First-principles data

formula; symmetry; functional; result; experimental value
HgIn15O24; P2/c; DFT-r2SCAN; "density 7.24 g/cm³; energy above competing phases 26 meV/atom; cohesive energy 4.35 eV/atom"; -
ReCoSi; Pnma; DFT-r2SCAN; "density 12.63 g/cm³; energy above competing phases 55 meV/atom; cohesive energy 5.91 eV/atom; states at Fermi level 0.52 per eV per atom"; -
SrLa2Al3O9; P-3m1; DFT-r2SCAN; "density 6.00 g/cm³; energy above competing phases 28 meV/atom; cohesive energy 6.43 eV/atom; states at Fermi level 0.37 per eV per atom"; -
HfZr2PS4; R-3m; DFT-r2SCAN; "density 4.82 g/cm³; energy above competing phases 20 meV/atom; cohesive energy 5.84 eV/atom; states at Fermi level 0.21 per eV per atom"; -
BeScAlO4; Pnma; DFT-r2SCAN; "density 3.52 g/cm³; energy above competing phases 124 meV/atom; cohesive energy 6.55 eV/atom"; -
Ca2Sc2O5; Pnma; DFT-r2SCAN; "density 3.40 g/cm³; energy above competing phases 83 meV/atom; cohesive energy 6.43 eV/atom"; -
CsRu2Si2; I4/mmm; DFT-r2SCAN; "density 5.19 g/cm³; cohesive energy 4.78 eV/atom; states at Fermi level 0.548 per eV per atom"; -
boron nitride (BN); P-62c; r²SCAN+D4; "density 2.24 g/cm³; energy above competing phases 5 meV/atom"; BN (amorphous): density = 2.28 g/cm³ (296 K)
Cu9Mg2GaSn4Te16; P-42m; r²SCAN+rVV10; "density 5.78 g/cm³; energy above competing phases 37 meV/atom; cohesive energy 3.31 eV/atom; states at Fermi level 0.24 per eV per atom"; -
LiTi2V3O12; Cmcm; DFT-PBEsol; "density 3.34 g/cm³; energy above competing phases 38 meV/atom"; -
BaAg2SiTe4; I-42m; r²SCAN+rVV10; "density 5.88 g/cm³; energy above competing phases 16 meV/atom; cohesive energy 3.54 eV/atom"; -
SrMg5Sn3N8; P1; DFT-r2SCAN; "density 4.32 g/cm³; energy above competing phases 111 meV/atom; cohesive energy 3.97 eV/atom"; -
ordered AlAs0.0625P0.9375; P2/m; DFT-r2SCAN; "density 2.43 g/cm³; energy above competing phases 38 meV/atom; cohesive energy 4.17 eV/atom"; -
Cu4Hf7S16; R-3m; r²SCAN+rVV10; "density 6.09 g/cm³; energy above competing phases 8 meV/atom; cohesive energy 5.64 eV/atom"; -
Ti2Ta4C5; C2/m; DFT-r2SCAN; "density 11.35 g/cm³; energy above competing phases -16 meV/atom; cohesive energy 8.07 eV/atom; states at Fermi level 0.14 per eV per atom"; -
KTa8C8; I4/mmm; revTPSS; "density 12.36 g/cm³; states at Fermi level 0.31 per eV per atom"; -